Computed values

Q: What does r2SCAN give for BaCuN in No. 15?
A: The Ba-5d N(E$_{F}$) per eV per Ba atom is 0.015, the Cu-3d N(E$_{F}$) per eV per Cu atom is 0.018 and the N-2p N(E$_{F}$) per eV per N atom is 0.035.

Task: estimate the r2SCAN result for Ga$_{2}$RhZr$_{2}$ in No. 12.
Answer: Zr-4d N(E$_{F}$) per eV per Zr atom 0.88, Rh-4d N(E$_{F}$) per eV per Rh atom 0.43, Ga-4s N(E$_{F}$) per eV per Ga atom 0.017 and Ga-4p N(E$_{F}$) per eV per Ga atom 0.23

Task: estimate the r2SCAN result for AgAs$_{3}$Ge$_{2}$ in No. 9.
Answer: Ag-4d N(E$_{F}$) per eV per Ag atom 0.029, Ge-4s N(E$_{F}$) per eV per Ge atom 0.010, Ge-4p N(E$_{F}$) per eV per Ge atom 0.015, As-4s N(E$_{F}$) per eV per As atom 0.005 and As-4p N(E$_{F}$) per eV per As atom 0.069

Q: What does r2SCAN give for Ba$_{2}$In$_{3}$PdPt$_{4}$ in No. 115?
A: The Ba-5d N(E$_{F}$) per eV per Ba atom is 0.40, the Pd-4d N(E$_{F}$) per eV per Pd atom is 0.39, the Pt-5d N(E$_{F}$) per eV per Pt atom is 0.26, the In-5s N(E$_{F}$) per eV per In atom is 0.086 and the In-5p N(E$_{F}$) per eV per In atom is 0.48.